Simulation summary

| formula | space group | system | method | remark | highest zone-center phonon frequency [cm⁻¹] |
|---|---|---|---|---|---|
| Sb$_{2}$Se$_{2}$Te | R$\bar{3}$m, No. 166 | -2% strain applied along the [11$\bar{2}$0] axis | DFT-LDA | without LO-TO splitting | 194 |
| In$_{2}$TiY$_{2}$ | Immm, No. 71 | - | SevenNet-l3i5 (machine-learned potential) | without LO-TO splitting | 172 |
| Ca$_{2}$BN$_{2}$Br | R$\bar{3}$m, No. 166 | - | DFT (PBEsol) | without LO-TO splitting | 1752 |
| SrSF | C2/m | - | HSEsol+SOC | without LO-TO splitting | 534 |
| SrCaAsI | R3m | - | PET-OMAD-S (machine-learned potential) | without LO-TO splitting | 193 |
| Hg$_{2}$Cd$_{4}$STe$_{5}$ | P3m1, No. 156 | under biaxial strain of +1% in the (0001) plane | Stillinger-Weber (force field) | without LO-TO splitting | 303 |
| In$_{2}$ScGaN$_{4}$ | Cm, No. 8 | under biaxial strain of -2% in the (100) plane | DFT (PBEsol) | without LO-TO splitting | 621 |
| Fe$_{2}$SrS$_{4}$ | I4/m, No. 87 | same cell size and shape as BaFe$_{2}$S$_{4}$ | HSE06 hybrid DFT | without LO-TO splitting | 400 |
| K2NiF4-type MgRb$_{2}$F$_{4}$ | - | +2% strain applied along the [100] axis | DFT (PBEsol) | without LO-TO splitting | 425 |
| Ag$_{2}$Cu$_{3}$Ir | P$\bar{3}$m1, No. 164 | - | DFT (PBEsol) | without LO-TO splitting | 237 |
| Mn2AlGe | I4mm | +2% uniaxial strain along [110], other dimensions held | DFT (PBEsol) | without LO-TO splitting | 424 |
| Ba3V2O8 | R-3m | +1.5% uniaxial strain along [1-100], other dimensions held | DFT (PBEsol) | without LO-TO splitting | 858 |